Calculated properties

Q: What does PBEsol give for MnNiAsBr [P3m1] (at 12 GPa)?
A: The change in volume is -13.27 %.

Q: What does PBE give for α-Mg (external pressure of 1.5 GPa)?
A: The change in volume is -3.792 %.

Q: What does PBE give for hexagonal Ir₂Cu₃Al₃ [P6̄m2] (external pressure of 2 GPa)?
A: The change in volume is -1.261 %.

Task: estimate the PBEsol result for trigonal SiGe [P3m1] (external pressure of 1 GPa).
Answer: change in volume -1.179 %

Task: estimate the PBE result for rhombohedral TaVCSi [R3m] (external pressure of 10 GPa).
Answer: change in volume -4.683 %

Q: What does rev-vdW-DF2 give for tetragonal CdSn₃S₄ [P4mm] (external pressure of 2 GPa)?
A: The change in volume is -7.529 %.

Task: estimate the PBEsol result for tetragonal WMoO₆ [P4/mmm] (external pressure of 5 GPa).
Answer: change in volume -2.041 %

Task: estimate the r2SCAN result for tetragonal SnGe₂Te₃ [P4/mmm] (external pressure of 4 GPa).
Answer: change in volume -6.792 %

Task: estimate the r2SCAN result for Rb5AgTe3 [P-62m] (at 2 GPa).
Answer: change in volume -16.00 %

Task: estimate the PBE+D3(BJ) result for trigonal Hf₂ZrSe₆ [P3̄1m] (external pressure of 6 GPa).
Answer: change in volume -11.31 %

Q: What does LDA give for PtNi3Si4 [R3] (at 6 GPa)?
A: The change in volume is -2.686 %.

Q: What does PBE give for rhombohedral HfWCN [R3m] (external pressure of 5 GPa)?
A: The change in volume is -1.607 %.

Q: What does PBE+D3(BJ) give for trigonal TaMoS₂Se₂ [P3m1] (external pressure of 1.5 GPa)?
A: The change in volume is -2.711 %.

Task: estimate the PBE result for Cd2SnGeO6 [R3] (at 4 GPa).
Answer: change in volume -2.512 %

Q: What does PBE give for rhombohedral Li₂NiCo₃O₈ [R3m] (external pressure of 6 GPa)?
A: The change in volume is -3.939 %.

Task: estimate the PBE+D3(BJ) result for 1T-TiSe₂ [P3̄m1] (external pressure of 1 GPa).
Answer: change in volume -2.144 %

Task: estimate the PBE result for tetragonal Y₂CoAl₈ [P4/mmm] (external pressure of 10 GPa).
Answer: change in volume -9.077 %

Q: What does PBE give for Ta3Co8Al [R3m] (at 5 GPa)?
A: The change in volume is -2.084 %.

Q: What does PBEsol give for HfZr2O6 [I4/mmm] (at 12 GPa)?
A: The change in volume is -4.130 %.

Q: What does PBE give for KLiTe2 [P63/mmc] (at 2 GPa)?
A: The change in volume is -9.669 %.

Task: estimate the rev-vdW-DF2 result for Pb5C3Ge2 [P3m1] (at 4.5 GPa).
Answer: change in volume -7.072 %

Task: estimate the r2SCAN result for hexagonal LaCl₃ (external pressure of 8 GPa).
Answer: change in volume -14.99 %

Task: estimate the r2SCAN result for GeSnSTe [P4/mmm] (at 8 GPa).
Answer: change in volume -11.12 %

Task: estimate the PBEsol result for MgCoO2 [R-3m] (at 6 GPa).
Answer: change in volume -3.000 %